DFT results

Within band alignment in G0W0 (on r2SCAN's bands), the (0001) facet of CsLa$_2$PS$_2$ in P6$_3$/mmc is found to have an ionization energy (G0W0) of 2.09 eV and an electron affinity χ of the lowest-energy surface from G_0W_0 of 0.15 eV.
Cs$_2$ZrO$_3$ (cesium metazirconate) in Cmce was studied in r2SCAN+rVV10, where its bulk modulus K equals 29 GPa.
RhCuAl$_2$ in Fm-3m was studied in r2SCAN+rVV10, where its atomic volume equals 13.1 Å^3/atom.
RbMn6Ge2 in P4/mmm was studied in r2SCAN, where its shear elastic modulus equals 27 GPa and its Young's modulus (Y) equals 62 GPa.